lead cadmium sulfide (Pb6CdS7) [I4/mmm], (001)-plane biaxial strain: +0.5% | r2SCAN meta-GGA | cell volume per atom 26.3 Å³ per atom
CuAgB2Se4 [I-4] | BEEF-vdW | cell volume per atom 18.9 Å³ per atom
calcium technetium oxide (Ca2TcO4) [I4/mmm] | MACE-MPA-0 (machine-learned potential) | cell volume per atom 12.9 Å³ per atom
NiAuIn4 intermetallic [P4/mmm] | DFT (PBEsol) | cell volume per atom 21.1 Å³ per atom
Sr2Ge3Se8 [C2/m], at a pressure of 4 GPa | PET-OMAD-S (machine-learned potential) | cell volume per atom 24.2 Å³ per atom
rubidium copper indium fluoride (RbCuInF6) [P-31c] | r2SCAN meta-GGA | cell volume per atom 17.5 Å³ per atom
RuCuAl4 intermetallic [P4/mmm], (001)-plane biaxial strain: +1.5% | DFT (PBEsol) | cell volume per atom 16.5 Å³ per atom
Re4Fe2PtPd3 intermetallic [P4mm] | DFT (PBEsol) | cell volume per atom 13.9 Å³ per atom